## TS2 for aqueous cleavage of the Si-Si bond of SiH(SiH3)2-SiH3 (silicon cluster model) by OH⁻, no further explicit waters, etchant at 1 mol/L, associative path; at this point: Si-Si breaks
ωB97M-V/SMD//B3LYP-D4 results
Wiberg bond order between the central Si and the leaving Si: 0.52
partial charge on the central Si from IAO population analysis: 0.59 e
IAO charge on the leaving Si: -0.02 e

## aqueous SiF3-SiF3, initial state, bond at the dash not yet attacked
ωB97M-V/SMD//B3LYP-D4 results
Wiberg bond order between the central Si and the leaving Si: 0.83
partial charge on the central Si from IAO population analysis: 1.69 e
IAO charge on the leaving Si: 1.69 e
energy of the highest occupied molecular orbital: -12.473 eV
LUMO level (possibly a diffuse orbital): 0.838 eV

## the seventh transition state in the aqueous oxidation of the Si-Si bond of SiF3-SiF3 (a cluster model of silicon) by H2O2, 3 further explicit waters, etchant at 1 mol/L, multistep oxidation; at this point: 2 Si-O bonds form, Si-Si breaks, O-O breaks and H transfer
ωB97M-V/SMD//B3LYP-D4 results
Wiberg bond order between the central Si and the leaving Si: 0.53
partial charge on the central Si from IAO population analysis: 1.79 e
IAO charge on the leaving Si: 1.56 e

## second intermediate in the aqueous cleavage of the Si-Si bond of SiH2(NH2)-SiH3 (a cluster model of silicon-rich nitride) by HF, 3 further explicit waters, etchant at 1 mol/L, associative path; at this point: adduct
ωB97M-V/SMD//B3LYP-D4 results
Wiberg bond order between the central Si and the leaving Si: 0.84
partial charge on the central Si from IAO population analysis: 0.97 e
IAO charge on the leaving Si: 0.22 e

## first intermediate in the aqueous oxidation of the Si-Si bond of Si(AsH2)(SiH3)(OH)-SiH3 (a cluster model of silicon with arsenic) by H2O2, 3 further explicit waters, etchant at 1 mol/L, multistep oxidation; at this point: adduct
ωB97M-V/SMD//B3LYP-D4 results
Wiberg bond order between the central Si and the leaving Si: 0.93
partial charge on the central Si from IAO population analysis: 0.83 e
IAO charge on the leaving Si: 0.33 e

## the second intermediate in the aqueous cleavage of the Si-Si bond of SiH(SiH3)F-SiH3 (a cluster model of silicon) by NH2O⁻, 3 further explicit waters, etchant at 1 mol/L, associative path; at this point: with the bond broken and a new group on the center
ωB97M-V/SMD//B3LYP-D4 results
Wiberg bond order between the central Si and the leaving Si: 0.18
partial charge on the central Si from IAO population analysis: 1.18 e
IAO charge on the leaving Si: -0.23 e
Si-O Wiberg bond order (new bond): 0.70

## intermediate in the aqueous oxidation of the Si-Si bond of SiF-Si at a corner of a ten-atom cage cut from silicon and capped with H, as on a (111) face (a cluster model of silicon) by HO2⁻, 3 further explicit waters, etchant at 1 mol/L, multistep oxidation; at this point: with the bond whole
ωB97M-V/SMD//B3LYP-D4 results
Wiberg bond order between the central Si and the leaving Si: 0.93
partial charge on the central Si from IAO population analysis: 0.49 e
IAO charge on the leaving Si: 0.51 e

## TS2 for aqueous cleavage of the Si-Si bond of Si(OH)3-SiH(SiH3)2 (silicon cluster model) by HF2⁻, 3 further explicit waters, etchant at 1 mol/L, associative path; at this point: Si-Si breaks
ωB97M-V/SMD//B3LYP-D4 results
Wiberg bond order between the central Si and the leaving Si: 0.32
partial charge on the central Si from IAO population analysis: 1.86 e
IAO charge on the leaving Si: -0.39 e

## first intermediate in the aqueous cleavage of the Si-Si bond of SiH2(NH2)-SiH3 (a cluster model of silicon-rich nitride) by HF2⁻, 3 further explicit waters, etchant at 1 mol/L, associative path; at this point: adduct
ωB97M-V/SMD//B3LYP-D4 results
Wiberg bond order between the central Si and the leaving Si: 0.97
partial charge on the central Si from IAO population analysis: 0.85 e
IAO charge on the leaving Si: 0.34 e
Si-F Wiberg bond order (new bond): 0.41

## the third transition state in the aqueous oxidation of the Si-Si bond of Si(OH)3-SiH2PH2 (a cluster model of phosphorus-doped silicon) by peracetic acid, 3 further explicit waters, etchant at 1 mol/L, multistep oxidation; at this point: Si-O forms, Si-Si breaks, O-O breaks and H transfer
ωB97M-V/SMD//B3LYP-D4 results
Wiberg bond order between the central Si and the leaving Si: 0.68
partial charge on the central Si from IAO population analysis: 1.60 e
IAO charge on the leaving Si: 0.33 e

## first transition state in the aqueous cleavage of the Si-Si bond of SiH(OH)2-SiH3 (a cluster model of silicon) by F⁻ with NH4⁺, 3 further explicit waters, etchant at 1 mol/L, its parts already together, associative path; at this point: Si-F forms
ωB97M-V/SMD//B3LYP-D4 results
Wiberg bond order between the central Si and the leaving Si: 0.93
partial charge on the central Si from IAO population analysis: 1.23 e
IAO charge on the leaving Si: 0.33 e
Si-F Wiberg bond order (forming bond): 0.18

## intermediate in the aqueous cleavage of the Si-Si bond of SiF3-SiH3 (a cluster model of silicon) by water (helped by H3PO4), 3 further explicit waters, etchant at 1 mol/L, associative path; at this point: adduct
ωB97M-V/SMD//B3LYP-D4 results
Wiberg bond order between the central Si and the leaving Si: 0.89
partial charge on the central Si from IAO population analysis: 1.65 e
IAO charge on the leaving Si: 0.27 e
Si-O Wiberg bond order (new bond): 0.65

## the second transition state in the aqueous oxidation of the Si-Si bond of Si(OH)3-Si(SiH3)2GeH3 (a cluster model of SiGe) by peracetic acid, 3 further explicit waters, etchant at 1 mol/L, multistep oxidation; at this point: H transfer
ωB97M-V/SMD//B3LYP-D4 results
Wiberg bond order between the central Si and the leaving Si: 0.80
partial charge on the central Si from IAO population analysis: 1.56 e
IAO charge on the leaving Si: -0.22 e

## second transition state in the aqueous oxidation of the Si-Si bond of Si(OH)2-Si on an edge of a ten-atom cage cut from silicon and capped with H, as on a (100) face (a cluster model of silicon) by H2O2 with HF, 3 further explicit waters, etchant at 1 mol/L, its parts already together, multistep oxidation; at this point: Si-O forms, Si-Si breaks, O-O breaks and 2 H transfers
ωB97M-V/SMD//B3LYP-D4 results
Wiberg bond order between the central Si and the leaving Si: 0.66
partial charge on the central Si from IAO population analysis: 1.25 e
IAO charge on the leaving Si: -0.04 e

## the second transition state in the aqueous cleavage of the Si-Si bond of SiF3-SiH3 (a cluster model of silicon) by F⁻ with NH4⁺, 3 further explicit waters, etchant at 1 mol/L, its parts already together, associative path; at this point: Si-O forms
ωB97M-V/SMD//B3LYP-D4 results
Wiberg bond order between the central Si and the leaving Si: 0.88
partial charge on the central Si from IAO population analysis: 1.67 e
IAO charge on the leaving Si: 0.27 e
Si-O Wiberg bond order (forming bond): 0.12

## second transition state in the aqueous oxidation of the Si-Si bond of SiF3-Si(SiH3)2GeH3 (a cluster model of SiGe) by peracetic acid, 3 further explicit waters, etchant at 1 mol/L, multistep oxidation; at this point: Si-O forms, Si-Si breaks, O-O breaks and H transfer
ωB97M-V/SMD//B3LYP-D4 results
Wiberg bond order between the central Si and the leaving Si: 0.68
partial charge on the central Si from IAO population analysis: 1.75 e
IAO charge on the leaving Si: -0.17 e

## TS2 for aqueous cleavage of the Si-Si bond of Si(SiH3)(OH)2-SiH3 (silicon cluster model) by HF2⁻, 2 further explicit waters, etchant at 1 mol/L, associative path; at this point: Si-Si breaks
ωB97M-V/SMD//B3LYP-D4 results
Wiberg bond order between the central Si and the leaving Si: 0.26
partial charge on the central Si from IAO population analysis: 1.48 e
IAO charge on the leaving Si: -0.23 e

## the first transition state in the aqueous cleavage of the Si-Si bond of SiF3-SiF3 (a cluster model of silicon) by OH⁻, 3 further explicit waters, etchant at 1 mol/L, associative path; at this point: Si-O forms and H transfer
ωB97M-V/SMD//B3LYP-D4 results
Wiberg bond order between the central Si and the leaving Si: 0.83
partial charge on the central Si from IAO population analysis: 1.64 e
IAO charge on the leaving Si: 1.63 e
Si-O Wiberg bond order (forming bond): 0.08